Calculated properties

carborundum (P63, no. 173), (11-20) surface plane
functional: r2SCAN meta-GGA
surface energy γ: 2.61 J m⁻²
measured: SiC (phase not stated): mean surface energy 2.8 J/m² (ceramic)

Tl2NiMnO6 (P21/c, no. 14), (11-2) surface plane
functional: r2SCAN+U
surface energy γ: 1.16 J m⁻²

Zr5CoSb3 (P63/mcm, no. 193), (11-20) surface plane, non-spin-polarized
functional: DFT (PBEsol)
surface energy γ: 1.47 J m⁻²

CaAg2(O2)Br2 (C2/m, no. 12), (001) surface plane
functional: r2SCAN+rVV10
surface energy γ: 0.26 J m⁻²